Within r²SCAN, Ta substituting for Si at the vacancy-type Frank partial dislocation in Si [#227] (Burgers vector 1/3⟨111⟩, line along ⟨110⟩, fault plane (111), core structure: 5/7 ring, with every atom fourfold, one defect per 15.4 Å of line) is found to have a d_min(Ta–X) in bulk, X = any neighboring atom, charge state 0 of 2.50 Å, a net charge on the tantalum atom from Löwdin population analysis, for the bulk defect with total charge 0 of 0.65 e, a Hirshfeld moment on the Ta atom in the bulk crystal (q = 0) of 0.65 μB and a relaxation volume in the bulk, charge state 0 of 9.9 Å³.